Simulation summary

complexation equilibrium [Cu(H2O)6]²⁺(aq) + C6H6NO6³⁻(aq) ⇌ [Cu(C6H6NO6)(H2O)2]⁻(aq) + 4 H2O, ligand, in any protonation state: nitrilotriacetate / ωB97M-V/C-PCM//B3LYP-D4 with no outer waters (remark: the same calculation in ωB97M-V/SMD missed its lab check) / log10 of the binding constant at 25 °C: 44.5
ligand substitution [Ga(NO3)2(H2O)4]⁺ + NO3⁻ → [Ga(NO3)3(H2O)3] + H2O in aqueous solution, ligand, in any protonation state: nitrate / r2SCAN-D4/SMD//B3LYP-D4 with 12 explicit outer waters (remark: the same calculation in ωB97M-V/SMD missed its lab check; the method's mean absolute error on like measurements is 2.9 log units) / log10 of the binding constant at 25 °C: -5.8
the aqueous equilibrium [Sc(C3H2O4)(H2O)4]⁺ + C3H2O4²⁻ ⇌ [Sc(C3H2O4)2(H2O)2]⁻ + 2 H2O, ligand, in any protonation state: malonate / ωB97M-V/C-PCM//B3LYP-D4 with no outer waters (remark: the same calculation in ωB97M-V/SMD missed its lab check) / log10 of the binding constant at 25 °C: 25.5
complexation equilibrium [Pd(C3H2O4)(H2O)2](aq) + C3H2O4²⁻(aq) ⇌ [Pd(C3H2O4)2]²⁻(aq) + 2 H2O, ligand, in any protonation state: malonate / ωB97M-V/SMD//B3LYP-D4 with 12 explicit outer waters plus a DLPNO-CCSD(T) correction found without them (remark: the same calculation in ωB97M-V/SMD missed its lab check; the method's mean absolute error on like measurements is 2.3 log units) / log10 of the binding constant at 25 °C: 6.1